DFT results

Crystal  Space group  System  Theory  Remark  Result
Mo2Cu3Ni  P-6m2, #187  -  PET-OMat-S (machine-learned potential)  without LO-TO splitting  highest zone-center phonon 263 cm⁻¹
CsKZnSiTe4  I222, #23  -  ωB97X  -  energy of mixing from Cs2ZnSiTe4 and K2ZnSiTe4 in the I-42m structure 8.837 meV/atom
InGa4P2As3  R3m, #160  -  DFT (r2SCAN)  -  lattice constant a 4.009 Å; lattice constant c 49.19 Å; density 4.949 g/cm³; mean distance to the nearest neighbour 2.417 Å
Ba2MgS3  Immm, #71  -  PET-OMAD-S (machine-learned potential)  -  shear modulus (Hill average) 23.49 GPa; Young's modulus (Hill average) 60.60 GPa; Poisson's ratio (Hill average) 0.290; longitudinal speed of sound in a polycrystal 4.423 km/s; transverse speed of sound in a polycrystal 2.405 km/s; elastic Debye temperature 266.5 K
Cs2KRbTe2  P-4m2, #115  -  DFT-PBEsol  -  electron effective mass 0.31 electron masses
In2N  R-3m, #166  -  DFT (r2SCAN)  -  volume 17.3 Å³ per atom
Li2PbF6  P-31m  -  hybrid DFT (HSE06)  without LO-TO splitting  highest zone-center phonon 530 cm⁻¹
KAgO  P4/nmm, #129  -  DFT (LDA)  -  calculated band gap 0.00 eV
NaSbSe2  R-3m, #166  -0.75% biaxial strain parallel to (11-20)  MS0  -  energy relative to the unstrained cell 1.039 meV/atom; mean in-plane stress, positive in tension -0.689 GPa
Mo6IrPt  P4/mmm, #123  -  hybrid DFT (HSE06)  doubtful: it includes the strain energy of another functional's geometry  formation energy 0.01 eV per atom
Sb2S2Te  R3m, #160  -  rev-vdW-DF2  -  hole mass (harmonic mean over directions) 0.241 m_e; shear modulus (Hill average) 23.48 GPa; Young's modulus (Hill average) 58.45 GPa; energy relative to the R-3m structure -68.45 meV/atom; Poisson's ratio (Hill average) 0.245
BaTiP2  R-3m, #166  -  OFR2  -  density of states within about 0.2 eV of the Fermi level 0.243 states/eV per atom; mean Fermi velocity 4.880 10⁵ m/s
In3AlAsSb3  Pm, #6  -  DFT-PBEsol  -  elastic Debye temperature 216.9 K
In3GaP3As  Pm, #6  -1.5% biaxial strain parallel to (001)  DFT-PBEsol  -  volume 24.1 Å³ per atom
W3Mo  P4/nmm  -  SCAN+rVV10  -  calculated band gap 0.00 eV
Ca4NBiTe  Cmcm, #63  -  DFT (LDA)  -  calculated smallest direct gap 0.829 eV